DFT results

GGA-PBEsol gives hexagonal Pd4ZnPb intermetallic (P-6m2, #187) a density of states within about 0.2 eV of the Fermi level of 0.398 states/eV per atom.

DFT-LDA gives a sheet of BiSbCl6 a calculated smallest direct gap of 2.783 eV.

GGA-PBEsol gives GeNb2O6 (R3) (remark: doubtful) a hole mass (harmonic mean over directions) of 5.746 m_e.

PET-OMat-S (machine-learned potential) gives orthorhombic MoGa4 intermetallic (Immm, #71) (at p = 2 GPa) a volume of 17.3 Å³/atom.

DFT-LDA predicts that CuAu-ordered InGaSb2 (remark: doubtful) has an elastic constant C13 of 38.61 GPa, an elastic constant C33 of 75.23 GPa and an elastic constant C44 of 32.95 GPa.

GGA-PBE gives tetragonal Sr3Ti2SnO9 (strontium titanium tin oxide) (P4/mmm, #123) (+1.2% strain applied along the [100] axis) a lattice constant c of 11.94 Å, a density of 5.336 g/cm³, a mean distance to the nearest neighbour of 2.140 Å, a shortest distance from O to its first shell of neighbours of 1.936 Å, a longest distance from O to its first shell of neighbours of 2.086 Å and a mean transverse strain of -0.273 %.

GW (G₀W₀@PBE) predicts that OsSnO (Pmn21) has a calculated band gap of 0.54 eV.

HSEsol predicts that monoclinic NaHZr2O5 (Cm, #8) has a calculated band gap of 4.27 eV.